When Rh2Ni (space group P-3m1) is calculated with vdW-DF2, the total magnetic moment per atom is 0.14 Bohr magnetons per atom.